Calculated properties

FeCr$_2$O$_8$(NO$_2$) (space group No. 12); r2SCAN+U+rVV10; average volume per atom 12.4 Å³ per atom